First-principles data

Crystal & Symmetry & Case & Theory & Result & measured \\
\hline
cubic AlCu & Pm-3m & (001) in-plane biaxial strain of +1.6% & r2SCAN & computed band gap Eg 0.0 eV & unstrained AlCu (body-centered orthorhombic): band gap 0 eV (metallic, no gap) \\
orthorhombic BeFH & I2_12_12_1 & - & HSE06 & cell volume per atom 11 A^3/atom & - \\